Calculated properties

formula  symmetry  system  theory  remark  result
glassy AlOF  -  reaction AlH2* + F* → Al vacancy + AlH2F(g) at a top Al atom (originally bonded to 4 F and 2 O), rebuilt surface geometry, in-plane cell area 1.39 nm²  ωB97M-V//r2SCAN+rVV10  not checked against measurements; a state may be metastable; one site of one small amorphous model  etch product desorption energy 4.62 eV
gas-phase reaction CoCp(C2H4)2 + H2 → CoH(C2H4)2 + CpH  -  -  ωB97M-V//PBE0-D3(BJ)  not checked against measurements; spin-contaminated; the products need a change of spin; oxidative addition wasn't searched  enthalpy of activation at 298 K (one step, relative to separated reactants) 218.5 kJ/mol; G_TS − ΣG(separated reactants) at 298 K and 1 bar, one step 248 kJ/mol; G_TS − ΣG(separated reactants) at 500 K and 1 bar, one step 269 kJ/mol; G_TS − ΣG(separated reactants) at 700 K and 1 bar, one step 290 kJ/mol
Mo  Im-3m  brittle cleavage along a (110) sheet of S solutes occupying Mo lattice sites, sulfur sheet concentration 3.56/nm², equivalent to 1 in every 4 primitive planar cells, neutral supercell, split at an interlayer distance of 2.23 Å  r2SCAN+rVV10 on r2SCAN geometries  not checked against measurements  change in rigid work of separation per S atom relative to the pure crystal -2.28 eV; ideal cleavage strength (rigid separation, estimated at the opening where the r2SCAN stress peaks) 32.5 GPa; relative change in peak traction compared with the pure crystal, estimated at the r2SCAN peak opening -21.6 %
the reaction RhCl3* + B* → RhCl2* + BCl* on Rh(111)  -  -  RPBE//rev-vdW-DF2  this method puts whole depositions too far uphill  reaction energy relative to isolated adsorbed species, without coadsorbate interactions -0.87 eV
layered hexagonal (held flat) Al0.67Sc0.33N with Ti on 12.5% of the cation sites and compensating vacancies on 4.17% of the cation sites  -  stress-free, one quasi-random Al24Sc16Ti6N48 cell  DFT (r2SCAN)  the same calculation in HSE06 missed its lab check  calculated bandgap energy (counting any defect levels) 1.5 eV
amorphous mixed oxide of indium, gallium and zinc in the atomic proportions 1:2:1  -  O atom (bonded to 2 Ga and 2 Zn; to 2 Ga and 1 Zn without the defect; 3.64 Å from the defect) at an O vacancy holding one H (charge -1; as H on metal; the missing O was bonded to 1 In, 1 Ga and 1 Zn; nearest metals In at 2.0 Å, Zn at 2.1 Å, Ga at 2.6 Å, Ga at 3.2 Å and Zn at 3.5 Å)  DFT (r2SCAN)  such values missed their lab check; a learned potential made the glass; metals trap two of the electrons, and in HSE06 such forms are almost never as stable as charge +1; includes a lasting rearrangement of the glass  C_Q (e²qQ/h) of ¹⁷O -2.53 MHz; electric-field-gradient (EFG) asymmetry η 0.35
OH-terminated amorphous Al2O3 (7.2 OH nm⁻²)  -  reaction Mo(CO)6 → Mo(CO)5* + CO at a full inhibitor layer of methanesulfonic acid (bound by MeSO3H + OH* → CH3SO3* + H2O; 3.6 per nm²), supercell area of 1.11 nm²  rev-vdW-DF2//r2SCAN+rVV10  not checked against measurements; an unconfirmed saddle; one patch of a glass that a learned potential made; the slab has a lower form  E_TS − E(separated reactants) 2.48 eV; surface reaction barrier starting from the adsorbed state 2.81 eV
gas-phase reaction TaF3(OH)2 → TaF2(OH)2 + F  -  -  PBE0-D3(BJ)  -  d(Ta-F) to the leaving ligand in the reactant 1.885 Å; Σ(Wiberg-Mayer bond orders) to the leaving ligand 0.77; relaxed bond force constant k_relaxed for the bond that dissociates 412 N/m; net charge on the dissociating ligand in the undissociated reactant from Bader analysis -0.69 e; electronic dissociation energy to unrelaxed fragments 698 kJ/mol
amorphous ternary oxide containing indium and zinc in a mole ratio of 1 to 2  -  O atom (of a hydroxyl; neighbours Zn at 2.07 Å (which has 4 O), In at 2.16 Å (5 O), In at 2.20 Å (6 O); H at 0.966 Å; 0.97 Å from the defect) at interstitial H (charge +1; as a hydroxyl; nearest metals Zn at 2.5 Å, Zn at 2.6 Å, In at 2.6 Å, In at 2.6 Å and Zn at 2.8 Å)  HSE06 ΔSCF on r2SCAN geometries  a learned potential made the glass; without the cell's charged background, about 0.2 eV higher per unit of positive charge  O 1s XPS binding energy shift vs. the mean over O atoms in the defect-free film 2.42 eV
amorphous In-Ga-Zn oxide (In:Ga:Zn = 2:1:2)  -  Zn atom (bonded to 4 O; to 5 O without the defect; 3.54 Å from the defect) at an O vacancy holding one H (charge -1; as H on metal; the missing O was bonded to 2 In, 1 Ga and 1 Zn; nearest metals Zn at 1.9 Å, In at 2.0 Å, In at 2.5 Å, Ga at 2.6 Å and Zn at 3.2 Å)  DFT (r2SCAN)  not checked against measurements; a learned potential made the glass; metals trap two of the electrons, and in HSE06 such forms are almost never as stable as charge +1; without the cell's charged background, about 0.2 eV higher per unit of positive charge; with the core hole its sign may differ  initial-state Zn 1s core-level binding energy shift relative to the Zn average in the defect-free film 0.07 eV; Zn 1s binding energy shift in the initial-state approximation, relative to the same atom without the defect 0.18 eV
hydroxylated m-ZrO2(-111) with 4.5 bridging OH/nm²  -  H2 adsorbed on a full inhibitor layer of acetic acid (bound by AcOH + OH* → C2H3O2* + H2O; 4.5 per nm²), supercell area of 1.33 nm²  optB88-vdW//r2SCAN+rVV10  r2SCAN+rVV10 missed its lab check on layers' densities and losses  energy change on adsorption of the intact molecule (negative if bound) -0.23 eV
amorphous mixed oxide of indium, gallium and zinc in the atomic proportions 1:1:2  -  O atom (bonded to 1 In, 1 Ga and 1 Zn; 3.41 Å from the defect) at an O vacancy (charge +2; the missing O was bonded to 2 In and 2 Zn; nearest metals In at 2.0 Å, Zn at 2.4 Å, In at 2.5 Å, Zn at 3.2 Å and Zn at 3.3 Å)  DFT (r2SCAN)  such values missed their lab check; a learned potential made the glass; includes a lasting rearrangement of the glass  C_Q (e²qQ/h) of ¹⁷O 5.68 MHz; electric-field-gradient (EFG) asymmetry η 0.46
oxidation of the In–P bond in the InP cluster model In(OH)2(H2O)-PH2 by H2O2 in aqueous solution  -  3 addl. explicit H2O, 1 M etchant, alt. path (not lowest found), stepwise oxidation  ωB97M-V/C-PCM//B3LYP-D4  this method missed its lab check; probably too high, as this functional overestimates saddles with a long O-O bond; the metal has fewer neighbors than in many solids, so may react far more easily than its film; the metal may hold too few waters; ωB97M-V's barriers on metals are below measured ones  Gibbs free energy barrier at 25 °C (largest rise from the reactants or any preceding minimum) 146.6 kJ/mol
the gas-phase reaction [SrI2]2 → 2 SrI2  -  -  a collision-limit estimate on ωB97M(2)//PBE0-D3(BJ)  not checked against measurements  log10(k∞,max/s⁻¹) at 200 °C -5.0; log10(k∞,max/s⁻¹) at 300 °C -0.8; log10(k∞,max/s⁻¹) at 400 °C 2.1
decomposition of surface-bound HCN to surface-bound CH and nitrogen adatom on Cu(111)  -  -  rev-vdW-DF2  this method missed its lab check  E_TS − E_IS, with the adsorbed reactant as initial state 2.30 eV; transition-state energy relative to the gas-phase reactant 1.94 eV
polar orthorhombic (Pca21) ZrO2 with Ge on 6.25% of the cation sites  -  (111) film at -1% biaxial strain, one quasi-random Zr30Ge2O64 cell, single domain, axis 1 the long one and 3 along the polarization as counted from fluorite  r2SCAN+rVV10  not checked against measurements  piezoelectric modulus d33,f of a laterally clamped film along the surface normal -6.39 pm/V
gas-phase reaction Nb(OEt)5 → Nb(OH)(OEt)4 + C2H4  -  -  transition-state theory on r2SCAN-D4//PBE0-D3(BJ)  not checked against measurements  decadic logarithm of k∞ in s⁻¹ at a temperature of 200 °C -13.3; decadic logarithm of k∞ in s⁻¹ at a temperature of 300 °C -8.5; decadic logarithm of k∞ in s⁻¹ at a temperature of 400 °C -5.1
3C-SiC (F-43m) with Sb on 1.56% of the C sites (7.6×10²⁰ cm⁻³)  -  periodic array of neutral dopants, at the undoped r2SCAN lattice, no spin-orbit coupling  TASK on r2SCAN geometries  not checked against measurements  shift of the conduction band minimum on doping, referenced to the host atomic cores -0.095 eV; unfolded spectral weight of the conduction band minimum 98 %; Sb-projected weight of the conduction-band edge 2.5 %
an O vacancy holding two H in amorphous Ga-Zn oxide (Ga:Zn = 1:1)  -  mean over sites  hybrid DFT (HSE06)  a learned potential made the glass; not checked against measurements  H incorporation energy per atom in the vacancy, referenced to H2 gas, charge 0 when empty and 0 when filled, Fermi level at the CBM (negative is favorable) 0.10 eV; H incorporation energy per atom in the vacancy, referenced to H2 gas, charge +2 when empty and 0 when filled, Fermi level at the CBM (negative is favorable) -0.55 eV
Si3N4 on polar-face Al0.25Ga0.75N  -  Si atom (bonded to 4 N at 1.71 to 1.78 Å; 5.9 Å from the defect's centre; 5.0 Å into the amorphous Si3N4 from the interface at the N face (000-1) of Al0.25Ga0.75N) at interstitial H (charge +1; 1.5 Å into the amorphous Si3N4 from the interface at the metal face (0001) of Al0.25Ga0.75N) in a stack  r2SCAN ΔSCF on HSE06 geometries  atoms' shifts narrowly missed their lab check; one small model of the interface; the frozen core made Si's shifts 12% too large in test molecules  silicon 2p binding energy minus its average over the interior of the amorphous Si3N4 lacking the defect 0.26 eV
H-terminated Si(111)  -  reaction Si2H6(g) + H* → Si2H5* + H2(g) (exchange with a surface group; the molecule's Si atom gives one of its own H atoms to the leaving group, and takes the surface's) at a surface Si atom, simulation cell of area 1.15 nm²  rev-vdW-DF2//r2SCAN+rVV10  not checked against measurements  E_act (adsorbed reactants → TS) 2.04 eV; relative energy of the TS (separated reactants = 0) 1.79 eV; reverse energy barrier from the product state before desorption 2.23 eV; overall E_a (max. rise from any state to a later state, incl. desorption) 2.04 eV
β-PbF2(111)  -  reaction Pb(OCH3)* + F* → Pb vacancy + PbF(OCH3)(g) at a top Pb atom (originally bonded to 7 F), 1.35 nm² cell  r2SCAN+rVV10  not checked against measurements; the vacancy's form may be peculiar to r2SCAN+rVV10  etch product desorption energy 2.76 eV
wurtzite ZnO with Be on 25% of the cation sites  -  stress-free, one quasi-random Zn36Be12O48 cell  r2SCAN+rVV10  not checked against measurements; functionals disagree widely  thickness-mode electromechanical coupling coefficient kt² 5.6 %
gas-phase reaction Co(CO)3(NO) → Co(CO)3 + NO  -  -  PBE0-D3(BJ)  -  d(Co-N) to the leaving ligand in the reactant 1.649 Å; Σ(Wiberg-Mayer bond orders) to the leaving ligand 1.01; relaxed bond force constant k_relaxed for the bond that dissociates 330 N/m; net charge on the dissociating ligand in the undissociated reactant from Bader analysis -0.31 e; electronic dissociation energy to unrelaxed fragments 259 kJ/mol